Calculated properties

crystal, symmetry, theory, maximum distance from Ni to its first-shell neighbors [Å]
Co2PtPd2Ni3, Pmm2, DFT (PBEsol), 2.666